DFT results

- freestanding (010)-oriented nonpolar Pbcn ZrO2 thin film with a thickness of 5 cation layers, clean slab, indexed to a 5.0 × 5.6 × 5.2 Å bulk cell: r2SCAN on r2SCAN+rVV10 geometries (remark: not checked against measurements) bulk energy difference ΔE, parent phase minus monoclinic (P21/c) phase 125.9 meV per cation
- a free-standing (111) film of 5 cation layers cut from polar orthorhombic (Pca21) HfO2, polar axis c, with 1 NH3 taken up on each face per 45 Å² cell: one-shot HSE06 on r2SCAN+rVV10 orbitals and geometries (remark: not checked against measurements) bulk energy difference ΔE, parent phase minus monoclinic (P21/c) phase 71.9 meV per cation
- slab model of the orthorhombic Pca21 Hf0.5Zr0.5O2 (100) surface (free-standing, 4 cation layers), polar along c, alternating Hf/Zr cation planes, lateral lattice relaxed (areas as cut), bare surfaces named after the polarization direction as cut: one-shot HSE06 on r2SCAN+rVV10 orbitals and geometries (remark: not checked against measurements) bulk energy difference ΔE, parent phase minus monoclinic (P21/c) phase 66.1 meV per cation